{"compound": "TaNbCo6", "space_group": "Fm-3m", "system": "+2% biaxial strain in the (110) plane", "method": "HSE", "calculated VBM–CBM gap [eV]": 0.0}
{"compound": "Hf2SnS4TeSe", "space_group": "Cm", "system": "+2.25% shear strain between [100] and [010]", "method": "r2SCAN+D3(BJ)", "avg. NN distance rNN [Å]": 2.570, "smallest first-neighbour distance of tellurium [Å]": 2.887, "distance from Te to its farthest first-shell neighbor [Å]": 2.985}